compound & system & theory & remark & result \\
\hline
clean rutile SnO$_2$(110) & ordered monolayer of the phosphonic acid C10H6F17O3P (R-PO(OH)2 → RPO3H* + H*, R = 1H,1H,2H,2H-perfluorodecyl, H* on a surface anion), 1.86 molecules per nm², 2 per cell & rev-vdW-DF2 & this kind of calculation missed its lab check; sensitive to the slab's thickness; such changes were mostly too negative; protons moved, so the layer isn't quite the equation's product & work function shift ΔΦ on coating (vacuum-level step, excluding band bending) -0.04 eV \\
bare Pt(111) & ordered monolayer of the amine C18H39N (R-NH2 → RNH2*, R = octadecyl), 3.75 molecules per nm², 1 per cell & r2SCAN+rVV10 on rev-vdW-DF2 geometries & this kind of calculation missed its lab check; such changes were mostly too negative & work function change upon coating -3.20 eV \\
unmodified GaN (10$\bar{1}$0) surface & ordered monolayer of the amine C6H7N (R-NH2 → RNH2*, R = phenyl), 4.06 molecules per nm², 2 per cell & BEEF-vdW on rev-vdW-DF2 geometries & this kind of calculation missed its lab check; such changes were mostly too negative; protons moved, so the layer isn't quite the equation's product & work function shift ΔΦ on coating (vacuum-level step, excluding band bending) -0.62 eV \\
bare Ag(111) & ordered monolayer of the phosphonic acid C8H19O3P (R-PO(OH)2 → RPO3* + H2, R = octyl), 4.63 molecules per nm², 1 per cell & rev-vdW-DF2 & this kind of calculation missed its lab check; such changes were mostly too negative & work function change upon coating 0.45 eV \\
unmodified AlN (10$\bar{1}$0) surface & ordered monolayer of the carboxylic acid C13H23F3O2 (R-COOH → RCOO* + H*, R = 12,12,12-trifluorododecyl, H* on a surface anion), 2.59 molecules per nm², 2 per cell & optB88-vdW on rev-vdW-DF2 geometries & this kind of calculation missed its lab check; such changes were mostly too negative & work function shift ΔΦ on coating (vacuum-level step, excluding band bending) -1.06 eV \\
uncovered (10$\bar{1}$0) surface of hexagonal wurtzite-type ZnO & ordered monolayer of the carboxylic acid C19H38O2 (R-COOH → RCOO* + H*, R = octadecyl, H* on a surface anion), 4.47 molecules per nm², 3 per cell & r2SCAN+rVV10 on rev-vdW-DF2 geometries & this kind of calculation missed its lab check; such changes were mostly too negative & work function shift ΔΦ on coating (vacuum-level step, excluding band bending) -0.52 eV \\
clean aluminum (111) surface & ordered monolayer of the thiol C18H38S (R-SH → RS* + ½ H2, R = octadecyl), 3.63 molecules per nm², 1 per cell & optB88-vdW on rev-vdW-DF2 geometries & this kind of calculation missed its lab check; such changes were mostly too negative; noisy by about 0.05 eV; a thicker slab binds a little more weakly & work function change upon coating -0.82 eV \\
bare TiN(100) & ordered monolayer of the thiol C11H22S (R-SH → RS* + ½ H2, R = undec-10-enyl), 3.2 molecules per nm², 2 per cell & BEEF-vdW on rev-vdW-DF2 geometries & this kind of calculation missed its lab check; such changes were mostly too negative & work function change upon coating 1.16 eV \\
unmodified NiAl (110) surface & ordered monolayer of the sulfonic acid C12H26O3S (R-SO3H → RSO3* + ½ H2, R = dodecyl), 4.33 molecules per nm², 1 per cell & rev-vdW-DF2 & this kind of calculation missed its lab check; such changes were mostly too negative & work function change upon coating -1.40 eV \\
bare anatase TiO2(101) & ordered monolayer of the carboxylic acid C12H24O3 (R-COOH → RCOO* + H*, R = 11-hydroxyundecyl, H* on a surface anion), 2.58 molecules per nm², 1 per cell & BEEF-vdW on rev-vdW-DF2 geometries & this kind of calculation missed its lab check; such changes were mostly too negative & work function shift ΔΦ on coating (vacuum-level step, excluding band bending) -1.19 eV \\
pristine α-Al$_2$O$_3$(0001) & ordered monolayer of the carboxylic acid C12H25NO2 (R-COOH → RCOO* + H*, R = 11-aminoundecyl, H* on a surface anion), 3.41 molecules per nm², 2 per cell & BEEF-vdW on rev-vdW-DF2 geometries & this kind of calculation missed its lab check; such changes were mostly too negative & work function shift ΔΦ on coating (vacuum-level step, excluding band bending) -1.31 eV \\
bare β-Ga2O3(010) & ordered monolayer of the amine C6H7N (R-NH2 → RNH2*, R = phenyl), 4.37 molecules per nm², 3 per cell & r2SCAN+rVV10 on rev-vdW-DF2 geometries & this kind of calculation missed its lab check; such changes were mostly too negative & work function shift ΔΦ on coating (vacuum-level step, excluding band bending) -2.15 eV \\
clean copper (100) surface & ordered monolayer of the carboxylic acid C7HF5O2 (R-COOH → RCOO* + ½ H2, R = pentafluorophenyl), 2.63 molecules per nm², 1 per cell & optB88-vdW on rev-vdW-DF2 geometries & this kind of calculation missed its lab check; such changes were mostly too negative; noisy by about 0.05 eV & work function change upon coating 0.09 eV \\
clean nickel (111) surface & ordered monolayer of the phosphonic acid C11H25O3P (R-PO(OH)2 → RPO3H* + ½ H2, R = undecyl), 4.81 molecules per nm², 1 per cell & rev-vdW-DF2 & this kind of calculation missed its lab check; such changes were mostly too negative & work function change upon coating -1.32 eV \\
unmodified RuO$_2$ (110) surface & ordered monolayer of the phosphonic acid C12H27O3P (R-PO(OH)2 → RPO3H* + H*, R = dodecyl, H* on a surface anion), 2.55 molecules per nm², 1 per cell & optB88-vdW on rev-vdW-DF2 geometries & this kind of calculation missed its lab check; r2SCAN+rVV10's magnetism here may be an artefact; such changes were mostly too negative; noisy by about 0.05 eV; without spin, though the layer may be magnetic & work function change upon coating -0.97 eV \\
bare ZrN(100) & ordered monolayer of the carboxylic acid C7H6O2 (R-COOH → RCOO* + ½ H2, R = phenyl), 3.18 molecules per nm², 1 per cell & BEEF-vdW on rev-vdW-DF2 geometries & this kind of calculation missed its lab check; such changes were mostly too negative & work function change upon coating -0.03 eV \\
β-Si$_3$N$_4$(0001) terminated with 6.0 OH nm⁻² and 6.0 NH nm⁻² & ordered monolayer of the aminosilane C10H16F9NSi (O-H* + R-SiMe2(NMe2) → O-SiMe2R* + HNMe2, R = 1H,1H,2H,2H-perfluorohexyl), 2 molecules per nm², 1 per cell & BEEF-vdW on rev-vdW-DF2 geometries & this kind of calculation missed its lab check; such changes were mostly too negative & work function shift ΔΦ on coating (vacuum-level step, excluding band bending) -0.37 eV \\
unmodified RuAl (110) surface & ordered monolayer of the thiol C8H18S (R-SH → RS* + ½ H2, R = octyl), 5.32 molecules per nm², 2 per cell & BEEF-vdW on rev-vdW-DF2 geometries & this kind of calculation missed its lab check; r2SCAN+rVV10's magnetism here may be an artefact; such changes were mostly too negative & work function change upon coating -1.28 eV \\
pristine (001) facet of monoclinic-phase ZrO$_2$ & ordered monolayer of the phosphonic acid C18H39O3P (R-PO(OH)2 → RPO3H* + H*, R = octadecyl, H* on a surface anion), 2.48 molecules per nm², 2 per cell & r2SCAN+rVV10 on rev-vdW-DF2 geometries & this kind of calculation missed its lab check; such changes were mostly too negative; the surface may rebuild to a lower form; protons moved, so the layer isn't quite the equation's product; includes a rearrangement of the surface & work function shift ΔΦ on coating (vacuum-level step, excluding band bending) -1.50 eV \\
clean rhodium (111) surface & ordered monolayer of the thiol C11H25NS (R-SH → RS* + ½ H2, R = 11-aminoundecyl), 4.6 molecules per nm², 2 per cell & BEEF-vdW on rev-vdW-DF2 geometries & this kind of calculation missed its lab check; such changes were mostly too negative & work function change upon coating -2.25 eV \\
clean gold (111) surface & ordered monolayer of the sulfonic acid C8H18O3S (R-SO3H → RSO3* + ½ H2, R = octyl), 3.43 molecules per nm², 1 per cell & rev-vdW-DF2 & this kind of calculation missed its lab check; such changes were mostly too negative; without the herringbone reconstruction & work function change upon coating 0.64 eV \\
bare MgO(100) & ordered monolayer of the amine C8H19N (R-NH2 → RNH2*, R = octyl), 4.55 molecules per nm², 2 per cell & rev-vdW-DF2 & this kind of calculation missed its lab check; such changes were mostly too negative & work function shift ΔΦ on coating (vacuum-level step, excluding band bending) -1.53 eV \\
bare WC(0001), ending in W & ordered monolayer of the phosphonic acid C6H7O3P (R-PO(OH)2 → RPO3H* + ½ H2, R = phenyl), 3.9 molecules per nm², 2 per cell & rev-vdW-DF2 & this kind of calculation missed its lab check; such changes were mostly too negative & work function change upon coating -2.84 eV \\
clean ruthenium (0001) surface & ordered monolayer of the alkyne C12H5F17 (R-C≡CH → RCC* + ½ H2, R = 1H,1H,2H,2H-perfluorodecyl), 2.65 molecules per nm², 1 per cell & BEEF-vdW on rev-vdW-DF2 geometries & this kind of calculation missed its lab check; such changes were mostly too negative & work function change upon coating 0.55 eV \\
bare Ti(0001) & ordered monolayer of the carboxylic acid C11H5F17O2 (R-COOH → RCOO* + ½ H2, R = 1H,1H,2H,2H-perfluorodecyl), 3.37 molecules per nm², 1 per cell & optB88-vdW on rev-vdW-DF2 geometries & this kind of calculation missed its lab check; r2SCAN+rVV10's magnetism here may be an artefact; such changes were mostly too negative; noisy by about 0.05 eV; a carboxylate has bent over, and binds through its carbon too; without spin, though the layer may be magnetic & work function change upon coating 0.37 eV \\
bare tetragonal SrTiO3(001), TiO2-ended & ordered monolayer of the phosphonic acid C10H6F17O3P (R-PO(OH)2 → RPO3H* + H*, R = 1H,1H,2H,2H-perfluorodecyl, H* on a surface anion), 1.65 molecules per nm², 1 per cell & optB88-vdW on rev-vdW-DF2 geometries & this kind of calculation missed its lab check; such changes were mostly too negative & work function shift ΔΦ on coating (vacuum-level step, excluding band bending) -0.60 eV \\